Calculated properties

- orthorhombic SrPb₂F₆ in Immm, #71, (001) facet, 6.2 Å thick layer: PBEsol IP 6.15 eV
- orthorhombic ordered Cd₀.₅Zn₀.₅O in Pna2₁, #33, (010) facet, 13.7 Å thick layer: HSEsol IP 6.67 eV
- monoclinic SnInS₂Br in P2₁/m, #11, sheet, 1 ML: rev-vdW-DF2 IP 6.32 eV
- ZnMoO4, B substituting for Zn in a sheet, 1 in 6: HISS (remark: doubtful) IP 6.88 eV
- rhombohedral KInSbH in R3m, #160, (112̄0) facet, 13.6 Å thick layer: PBEsol IP 4.00 eV
- monoclinic BaAg₂SiSe₂Te₂ in C2, #5, (100) facet, 11.0 Å thick layer: PBEsol (remark: doubtful: the cells may differ in a second way, such as a distortion that only some of them made, so their differences needn't come from the stated change) IP 4.89 eV
- orthorhombic TlMnCl₃ in Pnma, #62, (010) facet, 5.6 Å thick layer: PBEsol IP 5.90 eV
- tetragonal SnHg₃Se₄ in I4̄2m, #121, (100) facet, 12.5 Å thick layer: r²SCAN IP 5.02 eV
- RbLaSe2 in R-3m, (11-20) surface, 4.4 Å film: HSEsol IP 5.42 eV
- rhombohedral ordered Ba₀.₅Sr₀.₅Se₀.₅Te₀.₅ in R3m, #160, (112̄0) facet, 7.0 Å thick layer: HSE06 IP 4.16 eV
- Mg2ZnO3 in Cmc21, (100) surface, 14.7 Å film: HSE06 IP 6.48 eV
- hexagonal NaBC in P6₃/mmc, #194, (112̄0) facet, 7.0 Å thick layer: HISS IP 3.33 eV
- monoclinic ordered YSc₁.₅Ga₀.₅N₃ in C2/m, #12, (100) facet, 6.9 Å thick layer: PBEsol IP 2.98 eV
- BiGaO3 in Pmc21, (010) surface, 11.8 Å film: r²SCAN IP 5.55 eV
- tetragonal Cu₂ZrF₈ in I422, #97, (101) facet, 9.4 Å thick layer: r²SCAN IP 8.53 eV
- RhPoBr, sheet: HISS IP 6.19 eV
- orthorhombic In₃AsSSe₂ in Pmn2₁, #31, (100) facet, 4.1 Å thick layer: r2SCAN+D3(BJ)-ATM IP 5.94 eV
- alpha-ZrI₂ in P2₁/m, #11, sheet, 1 ML: r²SCAN IP 4.30 eV
- ordered MoS₀.₅Te₁.₅, sheet: SOGGA (remark: doubtful) IP 5.19 eV
- honeycomb layered Na₃SbCo₂O₆, (010) facet, 4.5 Å thick layer: HISS (remark: doubtful: the result may owe much to the strain of another method's geometry) IP 5.81 eV
- rhombohedral ordered Mg₀.₄Zn₀.₆S₀.₂Te₀.₈ in R3m, #160, (112̄0) facet, 4.3 Å thick layer: r²SCAN IP 5.80 eV
- monoclinic PdN₂O₆ in P2₁/c, #14, sheet, N = 2 layers: HISS IP 9.17 eV
- monoclinic Na₂Li₂HfO₄ in C2/m, #12, (001) facet, 6.1 Å thick layer: HSE06 IP 5.10 eV
- orthorhombic MgCd₂S₃ in Cmc2₁, #36, (010) facet, 7.1 Å thick layer: WC IP 6.07 eV
- BeCN2, (100) film, about 9 Å thick (on the ordered crystal's own axes), with Ge for the outermost C: PBEsol IP 4.87 eV
- CsSbF4 in C2, (100) surface, 11.3 Å film: r²SCAN IP 7.01 eV
- monoclinic ordered Cd₀.₇₅Hg₀.₂₅Se₀.₂₅Te₀.₇₅ in Cm, #8, (010) facet, 9.1 Å thick layer: PBEsol IP 5.29 eV
- orthorhombic Ag₂SnTe₃ in Cmc2₁, #36, (110) facet, 6.7 Å thick layer: LDA IP 5.23 eV
- Mo₃S₅Te, neutral Mo monovacancy (next to 5 S and 1 Te) in a sheet, calculated in a cell of 27 atoms: MS0 (remark: doubtful) IP 5.06 eV
- wolframite-type InNbO₄, (010) facet, 5.8 Å thick layer: r2SCAN+SOC IP 7.51 eV
- CaGeO₃ perovskite in Pnma, #62, (001) facet, 10.5 Å thick layer: HISS IP 7.95 eV
- monoclinic MgBiS₂Br in C2/m, #12, (100) facet, 6.3 Å thick layer: HISS IP 6.21 eV